Simulation summary

TaVRu2 [P4/mmm] (-1.5% biaxial strain in the (001) plane) was studied in PBEsol (remark: doubtful), where its elastic strain energy equals 6.707 meV per atom.